Simulation summary

Sn<sub>5</sub>(BF<sub>4</sub>)F<sub>9</sub> (space group P2<sub>1</sub>/c) was studied in r²SCAN+rVV10, where its energy of formation equals -2.60 eV per atom. Within r2SCAN, SrZn<sub>6</sub>Ga<sub>4</sub> (space group P-6m2) is found to have a permittivity at 633 nm (ε1) of -19 and a permittivity at 633 nm (ε2) of 31. Within r2SCAN, SrRuIrAs2 (space group I-4m2) is found to have a bulk modulus of 93 GPa. Within r2SCAN, Cr<sub>5</sub>RuRh<sub>6</sub> (space group Immm) is found to have a nearest neighbours (Cr–Rh) of 2.64 Å and a nearest neighbours (Cr–Ru) of 2.66 Å. Rb2NbI4Cl2 (space group C2/m) was studied in r²SCAN+rVV10, where its nearest neighbours (Nb–Cl) equals 2.36 Å, its nearest neighbours (Nb–I) equals 2.84 Å and its nearest neighbours (Rb–Cl) equals 3.52 Å. Within r2SCAN, the 57Fe Mössbauer parameters of Hf<sub>6</sub>MnFe<sub>5</sub> (space group Immm) is found to have a mean isomer shift against α-iron of -0.15 mm/s. BaSr<sub>2</sub>Y<sub>2</sub>Cu<sub>2</sub>PtO<sub>10</sub> (space group Cm) was studied in r2SCAN, where its nearest neighbours (Cu–O) equals 1.91 Å, its nearest neighbours (Pt–O) equals 1.99 Å, its nearest neighbours (Y–O) equals 2.22 Å, its nearest neighbours (Sr–O) equals 2.40 Å and its nearest neighbours (Ba–O) equals 2.46 Å. CsYTiSe<sub>4</sub> (space group P2<sub>1</sub>/m) was studied in r²SCAN+rVV10, where its field gradient Vzz (Ti) equals -2.49 ×10²¹ V/m², its field gradient's asymmetry (Ti) equals 0.88, its quadrupole coupling size (Ti) equals 14.9 MHz and its highest NQR line (Ti) equals 2.93 MHz. Rh<sub>2</sub>ZrAl (space group P4/mmm) was studied in r2SCAN, where its states at the Fermi level equals 0.51 per eV per atom. Within r2SCAN, Hf<sub>6</sub>Sn<sub>2</sub>P (space group P-62m) is found to have a bulk modulus of 134 GPa. Within r²SCAN+U, MnIn<sub>2</sub>TeO<sub>8</sub> (space group Cmmm) is found to have a gap slope with pressure of 25.2 meV/GPa, a calculated gap slope with log volume of -4.26 eV, a calculated least direct gap slope with log volume of -4.45 eV, a log moment slope with log volume of 0.68 and a hydrostatic bulk modulus of 169 GPa. KTiBr3 (space group P1) was studied in r²SCAN+U+rVV10, where its bulk over shear modulus equals 2.16, its longitudinal sound speed equals 2.66 km/s, its transverse sound speed equals 1.42 km/s, its mean sound speed equals 1.59 km/s, its Debye temperature equals 152 K and its minimum lattice thermal conductivity equals 0.32 W/(m K). Within r2SCAN, Sc2Pd2Ga (space group C2/c) is found to have a mean Bader charge (Sc) of 1.58 e, a mean Bader charge (Pd) of -1.25 e and a mean Bader charge (Ga) of -0.66 e. Within r²SCAN+rVV10 shifted to the HSE06 gap, KSrTaS<sub>4</sub> (space group P2<sub>1</sub>/m) is found to have an onset of direct absorption at 1 per μm of 3.71 eV, a calculated onset above band gap of 0.32 eV, an onset of direct absorption at 10 per μm of 3.87 eV, a direct absorption at 589 nm of 0.00 per μm and an efficiency of an ideal solar cell 0.5 μm thick by direct absorption of 0.6 %. Ba<sub>2</sub>Ca<sub>3</sub>Si<sub>7</sub> (space group P-62m) was studied in r2SCAN, where its reflectance (450 nm) equals 43 %, its reflectance (550 nm) equals 38 %, its reflectance (633 nm) equals 33 % and its reflectance (650 nm) equals 34 %. SnOF<sub>2</sub> (space group Pca2<sub>1</sub>) was studied in HSE06, where its calculated band gap equals 4.15 eV.